First-principles data

Task: estimate the r2SCAN result for CaPt3P [P4mm].
Answer: elastic tensor component C$_{11}$ 210 GPa, elastic tensor component C$_{12}$ 110 GPa, elastic tensor component C$_{13}$ 130 GPa, elastic tensor component C$_{33}$ 267 GPa, elastic tensor component C$_{44}$ 59.6 GPa and elastic tensor component C$_{66}$ 76.7 GPa

Task: estimate the r2SCAN result for CaSc$_5$Zn$_6$ [No. 71].
Answer: ratio of absorption cross-section to particle volume for a small sphere suspended in water at wavelengths of 400 to 700 nm 18 μm²/μm³ and ratio of absorption cross-section to particle volume for a small sphere suspended in water at wavelengths of 700 to 1350 nm 8.5 μm²/μm³

Task: estimate the r2SCAN+rVV10 result for BaIn2Bi2 [P63/mmc].
Answer: number of electrons in occupied 5p states per Ba atom 6.0, band center ε_5p − E$_F$ of occupied Ba states -14.46 eV, number of electrons in occupied 5s states per In atom 1.2, band center ε_5s − E$_F$ of occupied In states -5.81 eV, number of electrons in occupied 5p states per In atom 1.8 and number of electrons in occupied 6s states per Bi atom 1.7

Task: estimate the r2SCAN shifted to the HSE06 gap result for MnRh$_5$Se$_8$ [No. 216].
Answer: 589 nm absorption coefficient due to k-conserving transitions 37 per μm and photovoltaic efficiency limit of a 0.5 μm film from direct optical transitions 16.7 %

Q: What does r2SCAN give for Ca$_2$MgZn$_{16}$ [No. 160] (remark: metallic, and in good metals electrons carry most of the heat)?
A: The B/G ratio is 1.70, the longitudinal sound velocity v$_L$ is 4.67 km/s, the shear sound velocity is 2.68 km/s, the Debye sound velocity v$_D$ is 2.98 km/s, the T$_D$ is 351 K and the theoretical minimum κ$_L$ is 0.88 W/(m K).

Task: estimate the r2SCAN result for Sr$_4$CuZnW$_2$O$_{12}$ [No. 83].
Answer: elastic tensor component C$_{16}$ 7.5 GPa

Task: estimate the r2SCAN result for TmMn$_4$Al$_8$ [No. 139].
Answer: max. spin moment in a sphere (excl. 4f moments) 2.69 μB and min E(other magnetic orders) − min E(altermagnetic orders) -74 meV per magnetic atom

Task: estimate the r2SCAN result for FeNi$_4$ [No. 71].
Answer: CIE L* 85, a* (CIELAB colour) 0.00, CIELAB b* -1 and chroma in the CIE L*a*b* colour space 1

Task: estimate the r2SCAN result for NaPbTi2O6 [C2/c].
Answer: DOS at the Fermi level (SOC included) 0.16 per eV per atom

Task: estimate the r2SCAN result for LaNiCu$_2$ [No. 2].
Answer: elastic tensor component C$_{24}$ 3.5 GPa, elastic tensor component C$_{25}$ 6.5 GPa, elastic tensor component C$_{26}$ 3.7 GPa, elastic tensor component C$_{34}$ -4.5 GPa, elastic tensor component C$_{35}$ -3.9 GPa and elastic tensor component C$_{36}$ 4.8 GPa

Q: What does r2SCAN give for Mg$_4$In$_2$Bi [No. 63]?
A: The ω$_p$ is 4.89 eV, the Fermi velocity v$_F$ (rms) is 8.00 ×10⁵ m/s, the interconnect figure of merit ρλ is 18.5 ×10⁻¹⁶ Ω m², the ħω_p,min is 3.33 eV, the maximum plasma frequency is 6.38 eV and the best-axis ρλ is 12.5 ×10⁻¹⁶ Ω m².

Q: What does r2SCAN shifted to the HSE06 gap give for Li$_2$SrHgF$_8$ [No. 2]?
A: The index of refraction at 589 nm along a principal axis tilted 49° from a is 1.43, the RI at 589 nm (vibration direction 33° from b) is 2.30 and the RI at 589 nm (40° from the c axis) is 3.53.

Q: What does r2SCAN give for Hf$_3$Zr$_2$TaN$_6$ [No. 12]?
A: The ρλ figure of merit along the worst transport axis is 10.1 ×10⁻¹⁶ Ω m².

Q: What does r2SCAN+U give for Co$_2$V$_2$O$_7$ [No. 12]?
A: The electron band mass is 3.90 m_e.

Task: estimate the r2SCAN result for La$_4$RhPt$_3$ [No. 25].
Answer: bare conduction-electron plasma energy E$_p$ 4.49 eV, minimum unscreened plasma energy over polarizations 3.62 eV, lowest plasmon energy 11.01 eV, percentage of solar radiation absorbed by an opaque slab 46 %, daylight transmittance of a 10 nm film 25 % and width of the hyperbolic frequency range 0.00 eV

Task: estimate the r2SCAN+rVV10 result for ThSe$_4$Br$_6$ [No. 2].
Answer: electric field gradient V$_{zz}$ at Th -13.0 ×10²¹ V/m², quadrupole asymmetry parameter for thorium 0.54, absolute value of the nuclear quadrupole coupling constant of thorium 977 MHz and highest Th NQR frequency 279 MHz

Q: What does r2SCAN give for V6GaAl [Pm-3]?
A: The logarithmic derivative of the magnetic moment with respect to volume is 3.12 and the bulk modulus of elasticity is 131 GPa.

Q: What does r2SCAN give for LaMg5Ir2 [Immm] (remark: metallic, and in good metals electrons carry most of the heat)?
A: The B/G ratio is 2.08, the longitudinal sound velocity v$_L$ is 4.21 km/s, the shear sound velocity is 2.28 km/s, the Debye sound velocity v$_D$ is 2.55 km/s, the T$_D$ is 274 K and the theoretical minimum κ$_L$ is 0.64 W/(m K).

Q: What does r2SCAN give for AgAlSeS [No. 9]?
A: The mean atoms-in-molecules (AIM) charge on Ag is 0.40 e, the mean atoms-in-molecules (AIM) charge on Al is 2.29 e, the mean atoms-in-molecules (AIM) charge on Se is -1.30 e and the mean atoms-in-molecules (AIM) charge on S is -1.39 e.

Q: What does r2SCAN+rVV10 give for Ba$_3$Au$_4$Sb$_4$ [No. 12]?
A: The elastic tensor component C$_{44}$ is 23.1 GPa, the elastic tensor component C$_{55}$ is 24.2 GPa, the elastic tensor component C$_{66}$ is 29.2 GPa, the elastic tensor component C$_{15}$ is -2.7 GPa, the elastic tensor component C$_{25}$ is 9.3 GPa and the elastic tensor component C$_{35}$ is 1.2 GPa.

Q: What does r2SCAN+rVV10 give for K$_4$AuOCl [No. 63]?
A: The mean atoms-in-molecules (AIM) charge on K is 0.80 e, the mean atoms-in-molecules (AIM) charge on Au is -0.82 e, the mean atoms-in-molecules (AIM) charge on O is -1.48 e and the mean atoms-in-molecules (AIM) charge on Cl is -0.88 e.

Task: estimate the r2SCAN+U result for K$_2$LiPuCl$_6$ [No. 14].
Answer: mean atoms-in-molecules (AIM) charge on K 0.88 e, mean atoms-in-molecules (AIM) charge on Li 0.92 e, mean atoms-in-molecules (AIM) charge on Pu 2.05 e and mean atoms-in-molecules (AIM) charge on Cl -0.79 e

Q: What does r2SCAN+rVV10 give for CeCs2I4Cl2 [C2/m]?
A: The mean atoms-in-molecules (AIM) charge on Cs is 0.85 e, the mean atoms-in-molecules (AIM) charge on Ce is 1.98 e, the mean atoms-in-molecules (AIM) charge on I is -0.58 e and the mean atoms-in-molecules (AIM) charge on Cl is -0.67 e.

Task: estimate the HSE06 result for Ag$_2$Cu$_2$Cl$_7$ [No. 12].
Answer: max. abs. magnetic moment per Cu atom (within atomic spheres) 0.63 μB, max. abs. magnetic moment per Ag atom (within atomic spheres) 0.20 μB and max. abs. magnetic moment per Cl atom (within atomic spheres) 0.17 μB